DFT results

| Compound | Space group | Functional | Result |
|---|---|---|---|
| LaHTeSe | Pm, monoclinic | rev-vdW-DF2 | volume 27.4 Å³ per atom |
| MgCd5Se2Te4 | P3m1, trigonal | DFT-PBEsol | elastic constant C13 30.18 GPa; elastic constant C33 70.54 GPa; elastic constant C44 11.15 GPa; Poisson's ratio (Hill average) 0.359; longitudinal speed of sound in a polycrystal 3.341 km/s; transverse speed of sound in a polycrystal 1.565 km/s |